Within HSE06 hybrid DFT, rhombohedral Co₂NiCu₃Sn₆ (R3̄) (at 12 GPa) is found to have an average volume per atom of 16.1 A^3/atom.